First-principles data

| Formula | Symmetry | Case | Functional | Remark | Theoretical VBM–CBM gap [eV] |
|---|---|---|---|---|---|
| Ba3V0.5Nb1.5O8 | R-3m | random alloy | HSE06 hybrid DFT | - | 5.6 |
| GdTaₓNb₁₋ₓO₄ (x = 0.5) | C2/c | random-alloy phase | HSE06 hybrid DFT | - | 5.3 |
| ZnGe0.125Si0.875P2 | I-42d | random alloy | HSE06 hybrid DFT | - | 2.0 |
| Ti₄AlC₃ | P6₃/mmc | - | r2SCAN meta-GGA | - | 0.0 |
| FeₓAl₁₋ₓBO₃ (x = 0.75) | R3̄c | random-alloy phase | HSE06 hybrid DFT | - | 3.7 |
| Ba₂Y₀.₂₅Tm₀.₇₅RuO₆ | Fm3̄m | random-alloy phase | HSE06 hybrid DFT | 4f levels left out | 2.2 |
| AlSb₁₋ₓPₓ (x = 0.255) | F4̄3m | random-alloy phase | HSE06 hybrid DFT | - | 1.6 |
| Hf3ZrGa2 | Fmm2 | - | r2SCAN meta-GGA | - | 0.0 |
| AgₓCu₁₋ₓInSe₂ (x = 0.75) | I4̄2d | random-alloy phase | HSE06 hybrid DFT | - | 0.9 |
| CuGa(S₁₋ₓSeₓ)₂ (x = 0.896) | I4̄2d | random-alloy phase | HSE06 hybrid DFT | - | 1.4 |
| In0.65Sc0.35TaO4 | P2/c | random alloy | HSE06 hybrid DFT | - | 5.4 |
| Nb1.75Bi0.25O5 | C2/c | random alloy | HSE06 hybrid DFT | - | 3.0 |
| RhS₄ | P2₁/c | - | r²SCAN+rVV10 | - | 0.0 |
| NiMn0.5Rh0.5F6 | R-3 | random alloy | HSE06 hybrid DFT | - | 2.2 |
| GdₓY₁₋ₓNbO₄ (x = 0.125) | C2/c | random-alloy phase | HSE06 hybrid DFT | - | 5.2 |
| SnₓHf₁₋ₓSe₂ (x = 0.889) | P3̄m1 | random-alloy phase | HSE06 hybrid DFT | - | 1.1 |